First-principles data

PBEsol run on Y3Ru2In intermetallic (P4/mmm) finished: minimum optical phonon frequency ω_min at the Γ point (imaginary modes negative) = 65.12 cm-1